First-principles data

Q: What does DFT (r2SCAN) give for Al substituting for Sn in NiAs-type SnCu [P63/mmc] (1 in 16)?
A: The density of states N(E) averaged over approximately E_F ± 0.4 eV is 0.276 states/eV per atom.